Calculated properties

amorphous InGaZnO4 quenched at 3 K/ps, O atom (neighbours Ga at 1.90 Å (which has 4 O), Zn at 1.95 Å (4 O), In at 2.18 Å (5 O), In at 2.36 Å (6 O); 2.63 Å from the defect) at an O vacancy (charge 0; the missing O was bonded to 1 In, 1 Ga and 2 Zn; nearest metals Ga at 1.5 Å, Zn at 1.5 Å, In at 2.2 Å, Zn at 2.5 Å and Zn at 3.6 Å); LAK ΔSCF on r2SCAN geometries (remark: not checked against measurements; a learned potential made the glass); core-level O 1s binding-energy shift (relative to its element's mean in the defect-free film): 0.39 eV